Q: What does RPBE on rescaled r2SCAN geometries give for one additional Ar atom incorporated in an amorphous Ta<sub>36</sub>Si<sub>14</sub>N<sub>50</sub> matrix (in one cell, at the most stable site, with nearby atoms N 2.55, N 2.57, N 2.80, N 2.81, Si 2.82, N 2.85, Si 2.89, Ta 3.05, Ta 3.14, Ta 3.25, Ta 3.41, Ta 3.55, Ta 3.74, Ta 3.88 Å away, without zero-point energy) (remark: not checked against measurements; a learned potential made the glass)?
A: The E<sub>sol</sub> per atom at the most stable site, Ar gas reference is 3.62 eV.

Task: estimate the RPBE on rescaled r2SCAN geometries result for an extra N atom in amorphous TaC (in one cell, at the most stable site, with nearby atoms Ta 2.08, Ta 2.15, Ta 2.16, Ta 2.26, Ta 2.39 Å away, without zero-point energy) (remark: not checked against measurements; a cell of the glass isn't fully settled; a learned potential made the glass).
Answer: energy of solution per solute atom at the most favorable site with respect to gas-phase N<sub>2</sub> -0.88 eV

Q: What does PBEsol on rescaled r2SCAN geometries give for an extra N atom in amorphous MoN (in one cell, at the most stable site, with nearby atoms Mo 2.08, Mo 2.10, Mo 2.10, Mo 2.19, Mo 2.26, Mo 2.34 Å away, without zero-point energy) (remark: not checked against measurements; a learned potential made the glass)?
A: The energy of solution per solute atom at the most favorable site with respect to gas-phase N<sub>2</sub> is -0.94 eV.

Q: What does RPBE on rescaled r2SCAN geometries give for one additional S atom incorporated in an amorphous Ta<sub>4</sub>N<sub>5</sub> matrix (one simulated sample, most stable site, local environment of Ta at 2.38, 2.46, 2.53 and 2.90 Å, neglecting zero-point motion) (remark: not checked against measurements; a most stable site has a host atom moved to another place, and a lower one may have been missed; a learned potential made the glass)?
A: The dissolution energy per atom from gaseous triplet S<sub>2</sub> at the most stable site is -0.83 eV.

Task: estimate the RPBE on rescaled r2SCAN geometries result for an extra Cl atom in amorphous Ru72B28 (mean over cells, without zero-point energy) (remark: not checked against measurements; a most stable site has a host atom moved to another place, and a lower one may have been missed; a site's energy may be too low, if the glass itself settled; a cell of the glass isn't fully settled; a learned potential made the glass).
Answer: energy of solution per solute atom at the most favorable site with respect to gas-phase Cl<sub>2</sub> 2.25 eV

Task: estimate the PBEsol on rescaled r2SCAN geometries result for one additional S atom incorporated in an amorphous WN matrix (in one cell, at the most stable site, with nearby atoms W 2.50, W 2.52, W 2.53, W 2.59, N 2.63, W 2.65, N 2.70, W 2.77, N 2.80 Å away, without zero-point energy) (remark: not checked against measurements; a learned potential made the glass).
Answer: dissolution energy per atom from gaseous triplet S<sub>2</sub> at the most stable site -1.29 eV

Q: What does DFT-r2SCAN give for an extra Ar atom in amorphous TiSi (in one cell, at the most stable site, with nearby atoms Ti 2.63, Ti 3.04, Ti 3.14, Ti 3.18, Ti 3.26 Å away, without zero-point energy) (remark: not checked against measurements; a most stable site has a host atom moved to another place, and a lower one may have been missed; a learned potential made the glass)?
A: The E<sub>sol</sub> per atom at the most stable site, Ar gas reference is 4.43 eV.

Q: What does PBEsol on rescaled r2SCAN geometries give for one additional N atom incorporated in an amorphous Ru<sub>37</sub>Ta<sub>37</sub>N<sub>26</sub> matrix (averaged over supercells, no ZPE correction) (remark: not checked against measurements; a learned potential made the glass)?
A: The energy of solution per solute atom at the most favorable site with respect to gas-phase N<sub>2</sub> is -1.38 eV.

Task: estimate the PBEsol on rescaled r2SCAN geometries result for one additional B atom incorporated in an amorphous Ti<sub>35</sub>Al<sub>15</sub>N<sub>50</sub> matrix (in one cell, at the most stable site, with nearby atoms N 1.44, N 1.46, N 1.53, Ti 2.39, Al 2.41 Å away, without zero-point energy) (remark: not checked against measurements; the glass itself settled at a site, which makes this unsure; a most stable site has a host atom moved to another place, and a lower one may have been missed; a learned potential made the glass).
Answer: ΔE<sub>sol</sub> per atom at the most stable site, referenced to α-B (rhombohedral) -1.48 eV

Q: What does RPBE on rescaled r2SCAN geometries give for one additional S atom incorporated in an amorphous W<sub>2</sub>N matrix (in one cell, at the most stable site, with nearby atoms W 2.37, W 2.40, W 2.44, W 2.54, W 2.55, N 2.61, N 2.63, W 2.71 Å away, without zero-point energy) (remark: not checked against measurements; a most stable site has a host atom moved to another place, and a lower one may have been missed; a learned potential made the glass)?
A: The dissolution energy per atom from gaseous triplet S<sub>2</sub> at the most stable site is -1.12 eV.

Task: estimate the PBEsol on rescaled r2SCAN geometries result for one additional O atom incorporated in an amorphous Mo<sub>36</sub>Si<sub>18</sub>N<sub>46</sub> matrix (in one cell, at the most stable site, with nearby atoms Si 1.65, Mo 2.03, Mo 2.08 Å away, without zero-point energy) (remark: not checked against measurements; a learned potential made the glass).
Answer: dissolution energy per atom from gaseous triplet O<sub>2</sub> at the most stable site -2.92 eV

Q: What does RPBE on rescaled r2SCAN geometries give for one additional F atom incorporated in an amorphous Ta<sub>75</sub>Si<sub>25</sub> matrix (one simulated sample, most stable site, local environment of Ta at 2.09, 2.17, 2.21 and 2.22 Å, neglecting zero-point motion) (remark: not checked against measurements; a learned potential made the glass)?
A: The energy of solution per solute atom at the most favorable site with respect to gas-phase F<sub>2</sub> is -1.66 eV.